Calculated properties

| formula | symmetry | case | lab value | functional | formation energy [eV per atom] |
|---|---|---|---|---|---|
| Ca4HfAs4 | No. 114 | - | - | r2SCAN | -1.25 |
| MoCrAl4 | No. 47 | - | - | r2SCAN | -0.13 |
| BaMgSb2 | No. 62 | - | - | r²SCAN+rVV10 | -0.94 |
| Cu3(BO3)2 | P-62m | - | - | r²SCAN+U | -1.55 |
| ScAu2Al2 | C2/m | no spin | - | r2SCAN | -0.66 |
| LaCuSiTe4 | No. 40 | - | - | r²SCAN+rVV10 | -0.71 |
| Mo2C | No. 141 | - | Mo2C (phase not stated): formation enthalpy -10.9 kcal/mol (298 K) | r2SCAN | -0.06 |
| NiTiTe4 | P21/m | - | - | r²SCAN+rVV10 | -0.49 |
| Au2WTe4 | No. 121 | - | - | r²SCAN+rVV10 | 0.02 |
| BaAu2NbS4 | No. 1 | - | - | r2SCAN | -1.11 |
| Cu3RuO4 | No. 10 | - | - | r2SCAN | -0.77 |
| W2Be2C3 | No. 194 | - | - | r2SCAN | -0.05 |
| Nb6Si | Pmmn | no spin | - | r2SCAN | 0.00 |
| Na4Ni2O3 | No. 25 | - | - | r2SCAN | -0.87 |
| MgZn2Be2Te5 | No. 5 | - | - | r²SCAN+rVV10 | -0.58 |
| ZrMnSn | No. 129 | - | - | r2SCAN | -0.40 |
| CsCeSiSe4 | No. 19 | - | - | r²SCAN+rVV10 | -1.49 |
| ThOTe | No. 129 | - | - | r²SCAN+rVV10 | -2.93 |
| Ga4SnSb2Te | No. 121 | - | - | r²SCAN+rVV10 | -0.19 |
| Ba3RhAs3 | No. 12 | - | - | r2SCAN | -1.13 |
| Ba3SrO3 | Pmmn | - | - | r2SCAN | -2.40 |
| Cu2ZrRuO6 | No. 73 | - | - | r²SCAN+U | -1.69 |
| BiGaO3 | No. 99 | - | - | r2SCAN | -1.67 |
| Ni2SiO5 | No. 2 | - | - | r²SCAN+U | -1.67 |